Task: estimate the mBJ result for Ca1 Ge1 Se2 in Fd-3m.
Answer: m_h* (harmonic average over directions) 0.946 mₑ

Q: What does r2SCAN+rVV10 give for Al1 Ga1 S3 in R3m?
A: The m_h* (harmonic average over directions) is 0.581 mₑ.